{"compound": "potassium hexafluoroaurate", "space_group": "R-3", "method": "DFT-LDA", "orientationally averaged electronic relative permittivity εr,∞": 2.661, "direction-averaged n(0)": 1.631, "linear birefringence (e-ray index minus o-ray index)": 0.044}